Calculated properties

GeBi₄Te₇ (P3̄m1, #164), +4.5% shear strain between [1-100] and [0001] / optB88-vdW / lowest optical phonon at the zone centre (negative if imaginary) -32.25 cm⁻¹
MgAl₂SiO₆ (R3̄, #148) / r²SCAN+D3(BJ) / lowest optical phonon at the zone centre (negative if imaginary) 253.2 cm⁻¹ / mean electronic relative permittivity 2.994 / long-wavelength refractive index (mean over directions) 1.730 / birefringence (extraordinary less ordinary index) 0.001
HfZrCGe (P6̄m2, #187) / GGA-PBEsol / lowest optical phonon at the zone centre (negative if imaginary) 65.99 cm⁻¹ / resistivity from phonons at 300 K (in the basal plane) 21.04 μΩ cm / resistivity from phonons at 300 K (along c) 35.67 μΩ cm / electron-phonon coupling constant λ 0.375 / electrons' mean free path at 300 K 7.384 nm
NbAsS (Immm, #71), +3% uniaxial strain along [001], other dimensions held / SevenNet-0 (machine-learned potential) / lowest optical phonon at the zone centre (negative if imaginary) 73.02 cm⁻¹
Ti2Sn2Te3SSe4 (P1), +2.4% shear strain between [010] and [001] / HSE / lowest optical phonon at the zone centre (negative if imaginary) 30.03 cm⁻¹
Cs₂Pb₂I₂Cl₃Br (Amm2, #38), +3.6% shear strain between [100] and [001] / CAM-B3LYP / lowest optical phonon at the zone centre (negative if imaginary) 10.44 cm⁻¹
CdSc₂SiN₄ (I4̄2m, #121), at 10 GPa / GGA-PBEsol / lowest optical phonon at the zone centre (negative if imaginary) 144.7 cm⁻¹
Ti₄GaSn (P6̄m2, #187), -3% biaxial strain in the (11-20) plane / r²SCAN / lowest optical phonon at the zone centre (negative if imaginary) 94.05 cm⁻¹